Calculated properties

gas-phase reaction BMe2(NH2) → BMe2 + NH2
functional: PBE0-D3(BJ)
remark: not checked against measurements
bond strength as the dissociation enthalpy at T = 298 K: 555.4 kJ mol⁻¹
reaction entropy at a temperature of 298 K and a pressure of 1 bar: 179 J/(mol K)

gas-phase reaction ZnMe(NEt2) → ZnMe + NEt2
functional: CCSD(T)//PBE0-D3(BJ)
remark: not checked against measurements
bond strength as the dissociation enthalpy at T = 298 K: 321.4 kJ mol⁻¹